formula	space group	system	functional	remark	result
YSi (yttrium monosilicide)	Cmcm	0.2 at.% Si-rich	PBEsol + transition-state theory with r2SCAN vibrations	the same calculation in r2SCAN missed its lab check on diffusion in compounds; a lower path may exist	E_a of the formula-unit net-transport diffusivity (not tracer) at 300 °C, ∥ c 2.35 eV; log10 D_c of whole formula units (D_c in cm²/s, net transport along c, not tracer) at 100 °C -37.0; log10 D_c of whole formula units (D_c in cm²/s, net transport along c, not tracer) at 300 °C -25.9; log10 D_c of whole formula units (D_c in cm²/s, net transport along c, not tracer) at 400 °C -22.8
LuSi	Cmcm	0.2 at.% excess Si	RPBE + transition-state theory with r2SCAN vibrations	the same calculation in r2SCAN missed its lab check on diffusion in compounds; a lower path may exist	Arrhenius activation energy of the b-axis mass-transport diffusion coefficient of complete formula units (not a tracer coefficient) at 300 °C 3.25 eV; log10 D_b of whole formula units (D_b in cm²/s, net transport along b, not tracer) at 100 °C -45.5; log10 D_b of whole formula units (D_b in cm²/s, net transport along b, not tracer) at 300 °C -30.2; log10 D_b of whole formula units (D_b in cm²/s, net transport along b, not tracer) at 400 °C -25.9
ZrSi2 (zirconium disilicide)	Cmcm	stoichiometric composition	PBEsol + transition-state theory with r2SCAN vibrations	the same calculation in r2SCAN missed its lab check on diffusion in compounds; a lower path may exist	activation energy for net-transport (non-tracer) diffusion of whole formula units along the a axis at 300 °C 4.93 eV; log10 D_a of whole formula units (D_a in cm²/s, net transport along a, not tracer) at 100 °C -65.7; log10 D_a of whole formula units (D_a in cm²/s, net transport along a, not tracer) at 300 °C -42.5; log10 D_a of whole formula units (D_a in cm²/s, net transport along a, not tracer) at 400 °C -36.1
TiSi2 (titanium disilicide)	Fddd	0.2 at.% Ti-rich, lattice parameters ordered a < b < c	PBEsol + transition-state theory with r2SCAN vibrations	the same calculation in r2SCAN missed its lab check on diffusion in compounds; leaves out a mechanism that could be faster; a lower path may exist	activation energy for net-transport (non-tracer) diffusion of whole formula units along the a axis at 300 °C 3.41 eV; log10 D_a of whole formula units (D_a in cm²/s, net transport along a, not tracer) at 100 °C -47.7; log10 D_a of whole formula units (D_a in cm²/s, net transport along a, not tracer) at 300 °C -31.8; log10 D_a of whole formula units (D_a in cm²/s, net transport along a, not tracer) at 400 °C -27.3
Al3Pt2	P-3m1	0.2 at.% Pt-rich	r2SCAN + transition-state theory with r2SCAN vibrations	this method missed its lab check on diffusion in compounds; a lower path may exist	E_a of the formula-unit net-transport diffusivity (not tracer) at 300 °C, ∥ c 2.08 eV; log10 D_c of whole formula units (D_c in cm²/s, net transport along c, not tracer) at 100 °C -35.0; log10 D_c of whole formula units (D_c in cm²/s, net transport along c, not tracer) at 300 °C -25.1; log10 D_c of whole formula units (D_c in cm²/s, net transport along c, not tracer) at 400 °C -22.4; pre-exponential term of the formula-unit diffusion coefficient for net transport in the c direction (not a tracer diffusivity) 1e-07 cm²/s; ΔV* of the net-transport diffusivity of whole formula units (not tracer), along c 2.41 atomic volumes
IrSi (iridium monosilicide)	Pnma	stoichiometric composition	PBEsol + transition-state theory with r2SCAN vibrations	the same calculation in r2SCAN missed its lab check on diffusion in compounds; the perfect crystal would probably distort at 0 K; a lower path may exist; the crystal distorts easily, so it may depend on the cell; may not be converged with the cell's size	activation energy for net-transport (non-tracer) diffusion of whole formula units along the a axis at 300 °C 4.03 eV; log10 D_a of whole formula units (D_a in cm²/s, net transport along a, not tracer) at 100 °C -56.8; log10 D_a of whole formula units (D_a in cm²/s, net transport along a, not tracer) at 300 °C -37.8; log10 D_a of whole formula units (D_a in cm²/s, net transport along a, not tracer) at 400 °C -32.5
Zr3Al	Pm-3m	0.2 at.% excess Al	r2SCAN + transition-state theory with r2SCAN vibrations	this method missed its lab check on diffusion in compounds; leaves out a mechanism that could be faster; a lower path may exist	Arrhenius activation energy of the mass-transport diffusion coefficient of complete formula units (not a tracer coefficient) at 300 °C 2.92 eV; common logarithm of the net-transport formula-unit diffusivity (not a tracer diffusivity) in cm²/s at 100 °C -42.2; common logarithm of the net-transport formula-unit diffusivity (not a tracer diffusivity) in cm²/s at 300 °C -28.3; common logarithm of the net-transport formula-unit diffusivity (not a tracer diffusivity) in cm²/s at 400 °C -24.5; D_0(formula unit), net transport, not tracer 0.002 cm²/s; activation volume describing the pressure dependence of the net-transport, non-tracer diffusivity of entire formula units 0.63 atomic volumes
Al3Ti (titanium trialuminide)	I4/mmm	stoichiometric, D0_22 structure	PBEsol + transition-state theory with r2SCAN vibrations	the same calculation in r2SCAN missed its lab check on diffusion in compounds	Arrhenius activation energy of the basal-plane mass-transport diffusion coefficient of complete formula units (not a tracer coefficient) at 300 °C 4.19 eV; log10 D of whole formula units (D in cm²/s, net transport, not tracer) at 100 °C, perpendicular to the c axis -56.0; log10 D of whole formula units (D in cm²/s, net transport, not tracer) at 300 °C, perpendicular to the c axis -36.2; log10 D of whole formula units (D in cm²/s, net transport, not tracer) at 400 °C, perpendicular to the c axis -30.8